Computed values

Task: estimate the DFT-PBEsol result for a Cu_i[0] center in MgCd4ZnS6 in P3m1 (36-atom cell, chemical potentials of the pure elements).
Answer: formation energy 2.07 eV